Simulation summary

* zb-ZnO:Li,Sc with Li on 16.7% and Sc on 16.7% of cation sites, stress-free, one quasi-random Zn32Li8Sc8O48 cell: HSE06 on r2SCAN+rVV10 geometries (remark: this method missed its lab check) calculated band gap (counting any defect levels) 3.21 eV